DFT results

substitutional Cu on Si sites at the (114)[1-10] symmetric tilt grain boundary of C11b-WSi2, solute coverage of one atom per 0.82 nm²; DFT-r2SCAN (remark: not checked against measurements); energy change on moving the solute from a substitutional site in bulk WSi2 to the most stable segregation site -0.94 eV